Calculated properties

PBEsol on HSE06 geometries gives a manganese interstitial defect (Mn_{i}) in diamond cubic elemental silicon [Fd-3m] (charge +1, spin 2, about C3v symmetry, nucleus: Si with 4 Si at 2.35 to 2.36 Å, 4.75 Å from the atom with the most spin) (remark: the isotropic part lacks core polarization) a Fermi-contact hyperfine coupling a for silicon-29 of 2.29 MHz and a silicon-29 dipolar hyperfine coupling constant (A∥ − A_iso)/2 of -0.29 MHz.
PBEsol on HSE06 geometries gives a silicon–carbon divacancy (VSi–VC) in 3C-carborundum (3C polytype, charge +1, spin 3/2, about C3v symmetry, nucleus: Si with 4 C at 1.84 to 1.89 Å, 1.84 Å from the atom with the most spin, mean of 6 alike) (remark: a state with opposed spins is lower; not HSE06's ground state; the isotropic part lacks core polarization) a Fermi-contact hyperfine coupling a for silicon-29 of 8.19 MHz and a silicon-29 dipolar hyperfine coupling constant (A∥ − A_iso)/2 of 0.13 MHz.